DFT results

Crystal & Symmetry & Case & Method & Remark & Result \\
\hline
Ir(111) slab with a p(2×2) array of O adatoms in threefold fcc positions (¼ monolayer) & - & surface O atom (bonded to 3 Ir, and to B of the adsorbate; level with the adsorbate-free surface's top heavy atom) beside intact adsorbed BMe3, coverage 0.98 per nm² & r²SCAN+rVV10 & - & min. O-Ir bond distance 2.06 Å; maximum bond distance r_max(O–Ir) 2.07 Å; distance from surface O to the bonded B atom of the adsorbate 1.67 Å \\
rhombohedral LaAlO3 & - & N_O–Mg_Al pair, charge +4, C1 symmetry, local vibrational mode: the highest of 4 found about its light atoms, mainly a stretch of O-N & PBEsol at r²SCAN's lattice & its lab check passed, but had no case like this & harmonic wavenumber 1154 1/cm \\
HfZrO4 & Pc & S on O's site, polar orthorhombic phase, Hf and Zr in alternate (001) planes, charge +1, spin 1/2, on the O site with 2 Hf and 1 Zr at a mean 2.11 Å, about C1 symmetry, nucleus: Hf with 6 O at 2.03 to 2.25 Å and 1 S at 2.37 Å, 2.37 Å from the atom with the most spin & hybrid DFT (HSE06) & this charge is never the stable one; the isotropic part lacks core polarization & smallest-magnitude principal value of the ¹⁷⁷Hf hyperfine tensor -13.3 MHz; ¹⁷⁷Hf principal hyperfine coupling constant (middle by magnitude) -13.6 MHz; largest-magnitude principal value of the ¹⁷⁷Hf hyperfine tensor -15.6 MHz \\
amorphous In-Ga mixed oxide with a molar In-to-Ga ratio of 1:1 & - & In atom (bonded to 6 O; 3.67 Å from the defect) at an O vacancy (charge +2; the missing O was bonded to 4 In; nearest metals In at 2.1 Å, In at 2.2 Å, In at 2.2 Å, In at 2.2 Å and Ga at 3.4 Å) & HSE06 on r²SCAN geometries & such values missed their lab check, which had only other elements; a learned potential made the glass & C_Q(¹¹⁵In) 210 MHz \\
monoclinic Ga2O3 & - & V_Ga–S_O pair, on the Ga site with 4 O neighbours at a mean 1.84 Å and the O site with 3 Ga neighbours at a mean 1.91 Å, net spin 1 μB at charge -2 and 0 μB at charge -3 & DD-r²SCAN & one charge is never the lowest (negative U) & configuration coordinate displacement ΔQ for the -2/-3 transition 2.41 amu^½ Å; ΔR_max between charge states -2 and -3 0.20 Å \\
clean Ru(0001) single-crystal surface & - & ordered monolayer of the amine C6H7N (R-NH2 → RNH2*, R = phenyl) & r²SCAN+rVV10 on rev-vdW-DF2 geometries & not checked against measurements; a small difference, which magnifies errors; at one density or more, not every molecule is bonded to the surface & incremental reaction energy per added molecule (3.97 → 4.54 nm⁻², negative if exothermic) -0.2 eV \\
diamond-cubic Ge & Fd-3m & S on Ge's site next to Sn on Ge's site, in its lowest form at each charge & DD-r²SCAN & - & charge-state +1 relaxation volume, Fermi level pinned to the valence band edge 15.8 Å^3; ΔV_rel (q = +1, EF = EC) 23.5 Å^3; formation energy shift per percent of tensile biaxial (001) strain, q = +1, at EF = EV -95 meV/%; strain sensitivity of the defect formation energy under [110] uniaxial tensile stress, signed minimum over orientations (q = +1, Fermi level at VBM) -61 meV/%; max. dE_f/dε over orientations (uniaxial stress ∥ [110], tensile ε > 0, q = +1, EF = E_VBM) -32 meV/% \\
amorphous In-Zn oxide (In:Zn = 1:1) & - & O atom (bonded to 2 In and 2 Zn; 2.75 Å from the defect) at an O vacancy (charge +2; the missing O was bonded to 2 In and 2 Zn; nearest metals In at 2.2 Å, Zn at 2.3 Å, Zn at 2.5 Å, In at 2.7 Å and Zn at 2.9 Å) & DFT (r2SCAN) & such values missed their lab check; a learned potential made the glass; includes a lasting rearrangement of the glass & ¹⁷O quadrupolar coupling constant C_Q 3.38 MHz; electric field gradient asymmetry parameter 0.50 \\
aqueous conversion of [Pb(C6H4O7)(H2O)]²⁻ (distorted seesaw, singlet, ligand bound by 1 alcohol O and 2 carboxyl O) to [Pb(C6H5O7)(OH)(H2O)]²⁻ (square pyramidal, singlet, ligand bound by 1 alcohol OH and 2 carboxyl O, protonated at coordinated alcohol O) & - & balanced by liquid water; ligand, in any protonation state: citrate & r²SCAN-D4/SMD//B3LYP-D4 with no outer waters & not checked against measurements & standard-state Gibbs free energy change (25 °C) 18.0 kJ mol⁻¹ \\
fluorite CaF2 & - & F_i–La_Ca pair, charge 0, atom: F with 1 La at 2.42 Å, 8 F at 2.46 to 2.57 Å and 5 Ca at 2.67 to 2.80 Å, part of the defect & DFT (r2SCAN) & - & F Bader charge q (ground state) -0.82 e; defect-induced change in the Bader charge on fluorine 0.03 e \\
CoAl & Pm-3m & random distribution of interstitial oxygen, 2.8 per 100 lattice sites, begun with parallel moments, atoms at rest, averaged over directions & r²SCAN + Kubo-Greenwood on PBEsol geometries & not checked against measurements; some moments ended antiparallel, which may not be the lowest order; the interstitials may not be on their most stable site; another site could change it twofold or more; this functional tends to overestimate metals' moments & residual electrical resistivity of the up-spin subband alone (initial moments taken as spin up) 200 μΩ cm; spin-down residual resistivity (spin antiparallel to the initial moments) 190 μΩ cm \\
wurtzite GaN & P6_3mc & point defect Ag_i, charge +2, spin 1/2, about Cs symmetry, nucleus: Ga with 4 N at 1.90 to 1.95 Å, 1.9 Å from the atom with the most spin & hybrid DFT (HSE06) & the isotropic part lacks core polarization & gallium-69 hyperfine parameter along the principal axis of weakest coupling -80.4 MHz; middle principal value of A(⁶⁹Ga) by magnitude -81.8 MHz; principal value of A(⁶⁹Ga) with the greatest magnitude -83.6 MHz \\